DFT results

Task: estimate the DD-PBE0 on HSE06 geometries result for Be on C's site next to Be on C's site in C (Fd-3m) (charge +1, spin 1/2, about Cs symmetry, nucleus: C with 3 C at 1.51 to 1.52 Å and 1 Be at 1.80 Å, with the most spin).
Answer: isotropic HFCC for ¹³C 82.3 MHz, anisotropic ¹³C HFC A_aniso (A∥ = A_iso + 2A_aniso) 34.9 MHz and spin density integrated over the atom's Voronoi cell 0.289 electrons

Task: estimate the HSE06 result for Be on the Si site adjacent to As on the Si site in 4H-silicon carbide (4H polytype, charge 0, spin 1/2, on the hexagonal site of Si and the quasi-cubic site of Si, about C1 symmetry, nucleus: C with 4 Si at 1.89 to 1.90 Å, 2.96 Å from the atom with the most spin).
Answer: isotropic HFCC for ¹³C 12.1 MHz, anisotropic ¹³C HFC A_aniso (A∥ = A_iso + 2A_aniso) 6.88 MHz, spin density integrated over the atom's Voronoi cell 0.060 electrons, s contribution to the site's PAW-sphere spin magnetisation 0.003 electrons and local p-channel spin population (PAW-sphere projection) 0.037 electrons